triclinic In6AlPAs6 (space group P1) / LDA / theoretical gap between filled and empty levels 0.057 eV
rhombohedral Pt4Bi3Sb5 (space group R3) / PET-OMat-S (machine-learned potential) / volume 24.6 Å³/atom
rhombohedral HfNb2VC4 (space group R3m), neutral Va_Nb (site 1 of 2), supercell size: 32 atoms / PBE / density of states within about 0.4 eV of the Fermi level 0.343 states/eV per atom
CsCl-type MgLa, (110)-oriented surface, t_film = 16.8 Å / r2SCAN / theoretical band gap 0.00 eV; vs lab value: bulk MgLa (Pm-3m): band gap 0 eV (a metal, no gap)
TaAs, thin (100)-oriented layer, roughly 9 Å in thickness, outermost As sites occupied by P / SCAN / theoretical band gap 0.00 eV
rhombohedral Mg2Pt3O8 (space group R-3m), (0001)-oriented surface, t_film = 4.8 Å / PBE / electron affinity 2.87 eV
monoclinic In4As2NSb (space group Pm) / PBE / volume 26.9 Å³/atom
SiGe (space group P-6m2), N substituting for Ge, under +0.8% of biaxial strain in the (0001) plane, 1 in 18 / r2SCAN / largest spin moment on one atom 0.189 μB